Computed values

polar orthorhombic (Pca21) HfO2 with Gd on 12.5% of the cation sites, Ge on 6.25% of the cation sites and compensating vacancies on 3.12% of the O sites, stress-free, one quasi-random Hf26Gd4Ge2O62 cell, uniform polarization reversal through the tetragonal structure by HSE06 on r2SCAN+rVV10 geometries (remark: not checked against measurements; the tetragonal structure is distorted; the reversed state isn't stable) -> kinetic barrier to reach the tetragonal polymorph 24.3 meV per formula unit
Ru(0001), with a quarter layer of O in hcp hollows (2×2), C atom (in C6H6Mo; bonded to H, 2 C and Mo; one of 6 alike) of reacted Mo(C6H6)2 (split into C6H6Mo (on O and Ru) and C6H6 (with no bond to the surface)), coverage 0.99 per nm² by PBEsol ΔSCF on r2SCAN+rVV10 geometries (remark: not checked against measurements; other products may be lower) -> core-level C 1s binding-energy shift (relative to C bonded to H, 2 C and Mo in gaseous Mo(C6H6)2, after adding the adsorbate-free surface's work function) -0.16 eV
Ni (space group Fm-3m), Ag solute atom at the (111) surface, substitutional Ag on an edge Ni site of the {100}-microfaceted (A) step of unreconstructed (557), terrace width 12.0 Å, Ag spacing 7.3 Å along the step by r2SCAN+rVV10 on rescaled PBEsol geometries -> atomic magnetic moment of silver 0.0 μ_B
zinc-blende GaP, Cu_Ga, charge state -2, free-carrier scattering neglected, defect concentration 1 × 10²⁰ cm⁻³ by r2SCAN + T-matrix and Boltzmann transport (remark: this method missed its lab check on dopants that give free carriers; the defect's scattering is probably a little low; the change in the bonds probably reaches beyond the atoms calculated) -> average phonon-defect scattering rate at 0.5 THz 0.0027 ns⁻¹, average phonon-defect scattering rate at 1 THz 0.044 ns⁻¹, average phonon-defect scattering rate at 1.5 THz 0.26 ns⁻¹, average phonon-defect scattering rate at 2 THz 1.2 ns⁻¹, average phonon-defect scattering rate at 3 THz 10 ns⁻¹
isolated neutral Ga–Ge atom pair, most stable electronic state found, E = 0 for the dissociated atoms by scalar-relativistic Hartree-Fock (remark: not checked against measurements) -> interaction potential at an internuclear distance of 0.25 Å 10113.1 eV, interaction potential at an internuclear distance of 0.3 Å 6678.0 eV, interaction potential at an internuclear distance of 0.35 Å 4405.3 eV, interaction potential at an internuclear distance of 0.4 Å 3006.2 eV, interaction potential at an internuclear distance of 0.45 Å 2140.3 eV, interaction potential at an internuclear distance of 0.5 Å 1572.6 eV
alpha-quartz O2Si, Pt_i, charge -1, spin 1/2, about C1 symmetry, nucleus: O with 2 Si at 1.60 to 1.86 Å and 1 Pt at 2.35 Å, 2.35 Å from the atom with the most spin by HSE (remark: this charge is never the stable one) -> Fermi contact hyperfine coupling a_iso of ¹⁷O -106 MHz, ¹⁷O anisotropic HFCC A_aniso (A∥ = A_iso + 2A_aniso) -31.3 MHz, ¹⁷O CQ 3.96 MHz, asymmetry parameter η 0.61, Voronoi spin population of the atom 0.186 electrons, Ns↑ − Ns↓ in the atom's PAW sphere 0.013 electrons
bare (100) face of TiC vs. amorphous SiO2 with 4.1 OH per nm², initial uptake of HfCl4 after the inhibitor butanethiol (100 Pa; a full layer wherever it stays), gas-phase precursor at a pressure of 10 Pa by transition-state theory on rev-vdW-DF2//r2SCAN+rVV10 (no better than guessing on published processes) (remark: this method missed its lab check on sticking probabilities; first steps on ideal surfaces, not a film's selectivity; one patch of a glass that a learned potential made; the slab has a lower form; this approach missed its lab check on selectivity) -> orders of magnitude in uptake-rate ratio, TiC(100) over SiO2, at 150 °C 0.1, orders of magnitude in uptake-rate ratio, TiC(100) over SiO2, at 250 °C 0.4, orders of magnitude in uptake-rate ratio, TiC(100) over SiO2, at 350 °C 1
molybdenum thermal ALD on the Mo(110) surface by alternating MoO2I2 and NH3 pulses, doses: 10 Pa for 2 s then 100 Pa for 10 s, with 5 s purges by a mean-field microkinetic model on optB88-vdW//rev-vdW-DF2 (worse than guessing on published processes) (remark: this model missed its lab check; saturation is unsure, as dense layers rebuild the surface; no growth of Mo, with solid MoN favoured; that may be false, as this functional puts deposition too far uphill) -> net Mo loading per cycle at T = 300 °C 0.00 atoms/nm²
(2×1)-reconstructed Si0.5Ge0.5(100) surface with each dimer atom terminated by one fluorine atom, etch step (*Ge)(*Si)SiF2 + HF(g) → (*Ge)SiF3 + *SiH (HF breaking the Si-Si back bond; once the site has reacted with 1 F2), at the Si that starts bonded to F at 1.59, F at 1.59, Si at 2.34 and Ge at 2.38 Å, whose 2.34 Å bond breaks, 1.22 nm² cell by transition-state theory on r2SCAN+rVV10 (remark: this method missed its lab check on barriers; one random arrangement of the alloy) -> log10 of the elementary-step rate per free surface site in s⁻¹ from the gas at p = 1 Torr and T = 25 °C -12.4, log10 of the elementary-step rate per free surface site in s⁻¹ from the gas at p = 1 Torr and T = 250 °C -6.1, log10 of the elementary-step rate per free surface site in s⁻¹ from the gas at p = 1 Torr and T = 600 °C -2.7, base-10 logarithm of the first-order rate constant in s⁻¹ for reaction of the adsorbed reactant at 25 °C -10.6, base-10 logarithm of the first-order rate constant in s⁻¹ for reaction of the adsorbed reactant at 250 °C -0.9, base-10 logarithm of the first-order rate constant in s⁻¹ for reaction of the adsorbed reactant at 600 °C 4.4
low-density amorphous InGaZnO4 (5.53 g/cm³), O atom (bonded to 2 In and 1 Ga; 2.85 Å from the defect) at an O vacancy holding one H (charge +1; as H on metal; the missing O was bonded to 2 In and 1 Ga; nearest metals In at 2.0 Å, In at 2.2 Å, Ga at 2.9 Å, Ga at 3.1 Å and Zn at 3.2 Å) by r²SCAN (remark: not checked against measurements; a learned potential made the glass; without the cell's charged background, about 0.2 eV higher per unit of positive charge; with the core hole its sign may differ) -> initial-state oxygen 1s core-electron binding energy minus its mean value in the film without defects -0.32 eV, initial-state O 1s core-level binding energy shift relative to the same atom in the defect-free structure 0.13 eV
O2 on am-HfO2 with a surface OH concentration of 6.7×10¹⁴ cm⁻², intact molecule, surface coverage 0.84 nm^-2 by r2SCAN+rVV10 (remark: one small patch, and a learned potential made the glass) -> minimum O-Hf distance between adsorbate O and surface Hf 2.95 Å, largest O-O bond length change upon adsorption 0.001 Å
α-Al2O3 (space group R-3c), N_O–N_O, charge -1, spin 1/2, about C1 symmetry, nucleus: Al with 5 O at 1.87 to 2.01 Å and 1 N at 1.98 Å, 1.98 Å from the atom with the most spin by DD-PBE0 on HSE06 geometries (remark: the sign means little, as η is near 1) -> quadrupole coupling constant CQ(²⁷Al) -3.49 MHz
polar orthorhombic (Pca21) ZrO2 with Y on 6.25% of the cation sites and Nb on 6.25% of the cation sites, stress-free, one quasi-random Zr28Y2Nb2O64 cell, single domain, axis 1 the long one and 3 along the polarization as counted from fluorite by GGA-PBEsol (remark: not checked against measurements) -> piezoelectric coefficient d33 -2.6 pm/V, piezoelectric coefficient d31 -2.9 pm/V, piezoelectric coefficient d32 -3.0 pm/V, piezoelectric coefficient d15 -3.3 pm/V, piezoelectric coefficient d24 10.6 pm/V, d33,f piezo coefficient of a clamped thin film (c-axis direction) -4.58 pm/V
4H-CSi (space group P63mc), Mg_Si, 4H polytype, charge -1, spin 1/2, on the quasi-cubic site of Si, about Cs symmetry, nucleus: Si with 4 C at 1.85 to 1.89 Å, 1.85 Å from the atom with the most spin, mean of 2 alike by HSE -> Voronoi spin population of the atom 0.002 electrons, Ns↑ − Ns↓ in the atom's PAW sphere -0.003 electrons, net p-electron spin within the atom's projector augmented-wave sphere -0.006 electrons, d contribution to the site's PAW-sphere spin magnetisation 0.009 electrons
the aqueous reaction HF + Al(OH)2(OAlF(OH)(H2O))(H2O) → AlF2(OH)(H2O) + Al(OH)3(H2O), undissociated molecules at 1 mol/L in pure water, no explicit solvent by r2SCAN-D4/SMD//B3LYP-D4 (remark: checked against only a few measurements; the continuum hydrates HF too weakly) -> ΔrG(25 °C) -14.7 kJ/mol
non-crystalline In-Zn oxide of metal composition In:Zn = 1:2, Zn atom (bonded to 4 O; 3.58 Å from the defect) at interstitial H (charge -1; as H on metal; nearest metals Zn at 1.6 Å, In at 2.0 Å, Zn at 2.3 Å, Zn at 2.8 Å and In at 3.3 Å) by LAK on r2SCAN geometries (remark: such values missed their lab check; a learned potential made the glass; usually not the lowest form at this charge) -> ⁶⁷Zn quadrupole coupling constant (C_Q) 24.0 MHz